DFT results

r2SCAN predicts that a Ga atom (bonded to 4 O; to 5 O without the defect; 2.07 Å from the defect) at an O vacancy (charge +2; the missing O was bonded to 3 Ga; nearest metals Ga at 2.0 Å, Ga at 2.1 Å, Ga at 2.5 Å, In at 3.0 Å and Ga at 3.3 Å) in amorphous indium gallium oxide with an atomic In:Ga ratio of 1:5 (remark: such values missed their lab check; a learned potential made the glass) has a ⁷¹Ga quadrupolar coupling constant C_Q of -22.5 MHz and an asymmetry parameter η of the electric field gradient tensor of 0.55. HSE06 gives the point defect Mg<sub>i</sub> in zinc blende ZnTe (remark: a lower state may be missing; this method missed its lab check) a q<sub>max</sub> (stable charge states) of 2 e.